Within transition-state theory on rev-vdW-DF2//r²SCAN+rVV10, the reaction O-H* + MoCl5 → O-MoCl4* + HCl at a full inhibitor layer of pivalic acid (bound by tBuCOOH + OH* → C5H9O2* + H2O; 3.6 per nm²) on amorphous Al2O3 with 7.2 OH per nm² (1.11 nm² cell, gas at 10 Pa) (remark: not checked against measurements; from a constrained structure, not a true saddle; one patch of a glass that a learned potential made; the slab has a lower form; with estimated vibrations) is found to have a decadic logarithm of the rate coefficient in s⁻¹ for reaction out of the adsorbed state at 400 °C of -23.7.

The reaction RuO4 → RuO4* (between the inhibitors) at a full inhibitor layer of butanal (bound by butanal → C4H7O* + ½ H2; 3.8 per nm²) on bare ruthenium(0001) (lateral cell area 1.57 nm², under 10 Pa of gas) was studied in transition-state theory on rev-vdW-DF2//r²SCAN+rVV10 (remark: not checked against measurements; from a constrained structure, not a true saddle; the adsorbed precursor is ionized, so this holds only at about one per cell; the inhibitors move aside, over an unknown barrier; the top may be a constrained point on the way into the layer; with estimated vibrations), where its decadic logarithm of the rate coefficient in s⁻¹ for reaction out of the adsorbed state at 250 °C equals 5.3.

Within transition-state theory on optB88-vdW//r²SCAN+rVV10, the reaction Mo(C6H6)2 → Mo(C6H6)* + C6H6 on a-SiO₂ with a surface OH coverage of 4.1 per nm² (lateral cell area 1.45 nm², under 10 Pa of gas) (remark: r2SCAN+rVV10 missed its lab check on sticking probabilities; a lower path may exist; one patch of a glass that a learned potential made; the products lie above the transition state; the slab has a lower form; with estimated vibrations) is found to have a decadic logarithm of the rate coefficient in s⁻¹ for reaction out of the adsorbed state at 250 °C of -2.5.

The reaction N-H* + Ru(cymene)(chd) → N-Ru(chd)(cymene·H)* (Ru(cymene)(chd) = (1,3-cyclohexadiene)(p-cymene)ruthenium) on amorphous Si3N4 with 4.3 NH2 and 4.3 NH per nm² (1.16 nm² cell, gas at 10 Pa) was studied in transition-state theory on ωB97M-V//r²SCAN+rVV10 (remark: r2SCAN+rVV10 missed its lab check on sticking probabilities; a lower path may exist; crowded by its periodic images; its edge-sharing tetrahedra may be unusually reactive; one patch of a glass that a learned potential made; the saddle may be that of another motion; the slab has a lower form; with estimated vibrations), where its decadic logarithm of the rate coefficient in s⁻¹ for reaction out of the adsorbed state at 250 °C equals -5.3.

The reaction Si-H* + aniline → Si-NHPh* + H2 on silicon (100) surface, 2×1 dimer reconstruction, with one hydrogen atom on each dimer atom (lateral cell area 1.18 nm², under 10 Pa of gas) was studied in transition-state theory on optB88-vdW//r²SCAN+rVV10 (remark: r2SCAN+rVV10 missed its lab check on sticking probabilities; a lower path may exist; with estimated vibrations), where its decadic logarithm of the rate coefficient in s⁻¹ for reaction out of the adsorbed state at 250 °C equals -5.0.

Within transition-state theory on rev-vdW-DF2//r²SCAN+rVV10, the reaction [C5H4N]* + Ru(EtCp)2 → EtCp* + [C5H4N]Ru(EtCp)* (Ru(EtCp)2 = bis(ethylcyclopentadienyl)ruthenium) at a full inhibitor layer of pyridine (bound by pyridine → C5H4N* + ½ H2; 4.7 per nm²) on bare tungsten(110) (lateral cell area 1.48 nm², under 10 Pa of gas) (remark: not checked against measurements; from a constrained structure, not a true saddle; with estimated vibrations) is found to have a decadic logarithm of the rate coefficient in s⁻¹ for reaction out of the adsorbed state at 250 °C of -42.6.

The reaction O-[C3H9Si]* + HfCp2Me2 → O-Hf(C5H5)2Me* + [C3H9Si]Me (HfCp2Me2 = bis(cyclopentadienyl)dimethylhafnium) at a full inhibitor layer of (dimethylamino)trimethylsilane (bound by SiMe3(NMe2) + H* → SiC3H9* + C2H7N; 2.5 per nm²) on a-HfO₂ with a surface OH coverage of 6.7 per nm² (lateral cell area 1.19 nm², under 10 Pa of gas) was studied in transition-state theory on ωB97M-V//r²SCAN+rVV10 (remark: not checked against measurements; from a constrained structure, not a true saddle; one patch of a glass that a learned potential made; with estimated vibrations), where its decadic logarithm of the rate coefficient in s⁻¹ for reaction out of the adsorbed state at 250 °C equals -24.8.

The reaction ZnEt2 → C4H9Zn* + H* (by C-H scission, with the H going to the surface's N; ZnEt2 = diethylzinc) on bare TiN(100) (1.16 nm² cell, gas at 10 Pa) was studied in transition-state theory on rev-vdW-DF2//r²SCAN+rVV10 (remark: this method missed its lab check on sticking probabilities; with estimated vibrations), where its decadic logarithm of the rate coefficient in s⁻¹ for reaction out of the adsorbed state at 250 °C equals 0.9.

Within transition-state theory on optB88-vdW//r²SCAN+rVV10, the reaction Hf(NEtMe)4 → Hf(NEtMe)3* + NEtMe* (Hf(NEtMe)4 = tetrakis(ethylmethylamido)hafnium) at a full inhibitor layer of acetylacetone (enol) (bound by Hacac → C5H7O2* + ½ H2; 2.7 per nm²), less one molecule per cell, on bare Cu(111) (1.48 nm² cell, gas at 10 Pa) (remark: not checked against measurements; an unconfirmed saddle; the inhibitors move aside, over an unknown barrier; with estimated vibrations) is found to have a decadic logarithm of the rate coefficient in s⁻¹ for reaction out of the adsorbed state at 250 °C of -2.6.